Computed values

SrRuN3 (space group No. 10), calculated at 300 K; r2SCAN meta-GGA (remark: metallic, and in good metals electrons carry most of the heat; the lattice part leaves out scattering by electrons, so may be too high); κph 3.3 W/m-K; kL (no isotope scattering) 3.3 W/m-K; κL at 100 nm grain size 2.6 W/m-K; phonon thermal diffusivity Dph 1.5 mm²/s; volumetric specific heat at constant volume 2.16 MJ/(m³ K); heat-capacity-weighted anharmonic linewidth (% of frequency) 2.6
CaYCuTeS2 (space group Cmcm), at 300 K; r2SCAN meta-GGA; κph 2.9 W/m-K; kL (no isotope scattering) 2.9 W/m-K; κL at 100 nm grain size 2.2 W/m-K; phonon thermal diffusivity Dph 1.8 mm²/s; volumetric specific heat at constant volume 1.59 MJ/(m³ K); heat-capacity-weighted anharmonic linewidth (% of frequency) 2.3